First-principles data

Crystal  Space group  System  measured  Functional  Remark  Result
Zr2TiS4Se2  P3m1, trigonal  under uniaxial strain of +2% in the [11-20] direction  -  N12-SX  -  calculated lowest direct bandgap 0.727 eV
TeSe  P1, triclinic  under uniaxial strain of -1% in the [100] direction  unstrained Se0.5Te0.5 (alloy, P3121): optical gap = 0.75 eV (approximate, nominal composition, optical absorption)  GLLB-SC  doubtful: the step to a band edge, which was taken from another method's bands, may not hold here  calculated lowest direct bandgap 1.438 eV
Ba2Ag2S2Se  C2/m, monoclinic  -  -  HSE06  -  calculated lowest direct bandgap 2.098 eV
Ga4AlPN6  R3, rhombohedral  -  -  DD-RSH-CAM  -  calculated lowest direct bandgap 2.789 eV
C6Al2Cl10N2S4  P-1, triclinic  -  -  HSE06+D3  -  calculated lowest direct bandgap 1.514 eV
YOBr  P4/nmm, tetragonal  with the lattice vectors of SbOBr  -  B1WC  -  calculated lowest direct bandgap 5.787 eV
Mg4ZnSeTe4  Cm, monoclinic  under biaxial strain of +2.25% in the (001) plane, other dimensions fixed  -  DD-r²SCANH  -  calculated lowest direct bandgap 3.272 eV
Al5NPAs3  R3m, rhombohedral  P = 6 GPa  -  HSE06  -  calculated lowest direct bandgap 0.713 eV
InGa2S3  C2/m, monoclinic  -  -  HSE06+D3(BJ)  -  calculated lowest direct bandgap 2.131 eV
He  Im-3m  at 1.5 GPa  -  HSE06+D3  -  calculated lowest direct bandgap 21.76 eV
O1-NiO2  -  under uniaxial strain of -3% in the [0001] direction  -  DD-r²SCANH  -  calculated lowest direct bandgap 2.411 eV
In4AlP4As  I-4m2, tetragonal  -  -  HSE06  -  calculated lowest direct bandgap 1.530 eV
Ga3AlPAs3  P3m1, trigonal  -1% (10-10) biaxial strain  -  GW (G0W0 from PBEsol)  -  calculated lowest direct bandgap 1.507 eV
YHfTaO6  P-31c, trigonal  -  -  HSE06  -  calculated lowest direct bandgap 5.793 eV
CsO4Cl  P4_2/nmc, tetragonal  -  -  PBE0@PBE  -  calculated lowest direct bandgap 8.466 eV
C2N2S3  Pnma  -  -  evGW@r²SCAN  -  calculated lowest direct bandgap 5.633 eV
KBrI6  R-3m, rhombohedral  -  -  WC  -  calculated lowest direct bandgap 0.909 eV
cubic perovskite CsCdF3  Pm-3m  -  -  DD-r²SCANH  -  calculated lowest direct bandgap 9.131 eV; median optical transition energy E_med 17.92 eV
C9H3I2NO2S  C2/c, monoclinic  -  -  HSE06+D3(BJ)  -  calculated lowest direct bandgap 3.607 eV; mh* (harmonic average over directions) 3.345 m_0
LiLuNiPb  F-43m, cubic  under biaxial strain of +1.5% in the (001) plane, other dimensions fixed  -  HSE06  -  calculated lowest direct bandgap 0.942 eV; mh* (harmonic average over directions) 0.173 m_0; energy relative to the unstrained structure 4.498 meV atom⁻¹; average in-plane stress (tensile positive) 2.659 GPa
BeNa2GeO4  I-4, tetragonal  with the lattice vectors of BeAg2GeO4  -  r2SCAN  -  calculated lowest direct bandgap 4.630 eV
C10H8N2  P21/c  -  -  DD-r²SCANH  -  calculated lowest direct bandgap 5.642 eV
C16H10HgN4O2  P-1, triclinic  P = 1.5 GPa  -  r²SCAN+D3(BJ)  -  calculated lowest direct bandgap 1.855 eV
Mg4ZnS5  R3m, rhombohedral  -  -  AK13  -  calculated lowest direct bandgap 4.159 eV